Computed values

A sheet of YScCl6 (R3) (1 layer) was studied in DFT (PBE), where its E_vac − E_CBM equals 4.2 eV.
Within revPBE+D3(BJ), a two-dimensional crystal of ordered BiBr1.5I1.5 (remark: doubtful) is found to have an E_vac − E_CBM of 4.0 eV.
NaAlSSe (11-20) (R3m) (9.0-Å-thick slab) was studied in DFT (LDA), where its E_vac − E_CBM equals 3.2 eV.
A two-dimensional crystal of rhombohedral molybdenum disulphide (1 monolayer) was studied in DFT (PBEsol), where its E_vac − E_CBM equals 4.2 eV. Measurements on MoS2 (P63/mmc) find an electron affinity of 4 eV.
The (11-20) surface of GaAl2P3 (P3m1) (9.7 Å film) was studied in revPBE, where its E_vac − E_CBM equals 4.4 eV.
Within HSEsol, a sheet of WSeTe (P63mc) (3 layers) (remark: doubtful) is found to have an E_vac − E_CBM of 3.2 eV.
SrSnSe2 (11-20) (R-3m) (8.8-Å-thick slab) was studied in DFT (PBEsol), where its E_vac − E_CBM equals 2.6 eV.
Within PBE+D3(BJ), a sheet of MgZnI4 (P2/m) (2 layers) is found to have an E_vac − E_CBM of 4.2 eV.
Within hybrid DFT (HSE06), ordered In0.5Ga0.5Sb0.5As0.5 (11-20) (R3m) (10.8-Å-thick slab) is found to have an E_vac − E_CBM of 3.8 eV.
A two-dimensional crystal of ordered GeTe0.5S0.5 was studied in DFT (PBE), where its E_vac − E_CBM equals 3.4 eV.
Within PBEsol+D3(BJ), rutile germania (100) (P4_2/mnm) (8.9-Å-thick slab) is found to have an E_vac − E_CBM of 6.1 eV.
Within DFT (LDA), the (111) surface of Na2Te (Fm-3m) (8.4 Å film) is found to have an E_vac − E_CBM of 1.8 eV.
ordered In0.5Ga0.5N (010) (Pmc2_1) (11.7-Å-thick slab) was studied in HSE06@PBE, where its E_vac − E_CBM equals 4.4 eV.
The (11-20) surface of TiSiC2 (P63mc) (7.9 Å film) was studied in DFT (PBE), where its E_vac − E_CBM equals 3.2 eV.
Within DFT (PBEsol), Ag2CeYSe4 (100) (C2/m) (18.5-Å-thick slab) is found to have an E_vac − E_CBM of 3.8 eV.
Within hybrid DFT (HSE06), ordered NaCl0.2Br0.8 (100) (I4/mmm) (8.4-Å-thick slab) is found to have an E_vac − E_CBM of 2.1 eV.
A two-dimensional crystal of ordered Sb2Se1.5S1.5 (P2/m) (1 monolayer) was studied in PBE+D3(BJ), where its E_vac − E_CBM equals 4.9 eV.
Li2NbBiO6 (11-20) (R-3) (5.2-Å-thick slab) was studied in HSE06@PBE, where its E_vac − E_CBM equals 5.3 eV.
sodium yttrium sulfide (11-20) (R-3m) (4.0-Å-thick slab) was studied in DFT (PBE), where its E_vac − E_CBM equals 2.5 eV.
Within PBE+D3(BJ), a sheet of α-TeI (P-1) (1 layer) is found to have an E_vac − E_CBM of 4.6 eV.
Within PBE+D3(BJ), a two-dimensional crystal of ordered In0.5Ga0.5Se (P3m1) (thickness of 2 layers) is found to have an E_vac − E_CBM of 4.6 eV.
Within WC, the (11-20) surface of ZnSiPAs (R3m) (7.7 Å film) is found to have an E_vac − E_CBM of 4.7 eV.
Within DFT (PBE), the (001) surface of rock-salt PbSe (Fm-3m) (9.3 Å film) is found to have an E_vac − E_CBM of 3.7 eV. Experimentally, PbSe (Fm-3m) has an electron affinity of 4.2 eV.
Within HSE06@PBE, silicon dioxide (010) (Cc) (8.8-Å-thick slab) is found to have an E_vac − E_CBM of 4.4 eV. Experiment gives SiO2 (amorphous) an electron affinity of 0.9 eV (300 K, approximate).
Within vdW-DF2, a sheet of MoSSe (Imm2) (2 layers) is found to have an E_vac − E_CBM of 4.3 eV.
SnGe2 (11-20) (P-3m1) (hydrogen-terminated film, 6.4 Å thick) was studied in DFT (PBE), where its E_vac − E_CBM equals 3.8 eV.
β-silicon nitride (0001) (P6_3/m) (7.3-Å-thick slab) was studied in DFT (PBEsol), where its E_vac − E_CBM equals 3.9 eV. As measured, Si3N4 (amorphous) has an electron affinity of 2 eV.
Within DFT (PBEsol), the (010) surface of SnHfS3 (Pnma) (5.5 Å film) is found to have an E_vac − E_CBM of 4.2 eV.
The (10-10) surface of LaScO3 (P63/mmc) (9.7 Å film) was studied in DFT (PBEsol), where its E_vac − E_CBM equals 2.4 eV.
Within DFT (r2SCAN), a two-dimensional crystal of magnesium iodide is found to have an E_vac − E_CBM of 2.5 eV.
A two-dimensional crystal of ordered Sn0.5Ge0.5SSe (Pm) (thickness of 2 layers) was studied in rev-vdW-DF2 (remark: doubtful), where its E_vac − E_CBM equals 5.7 eV.
Within HSE06@PBE, beta-germanium(IV) nitride (0001) (4.6-Å-thick slab) is found to have an E_vac − E_CBM of 5.4 eV.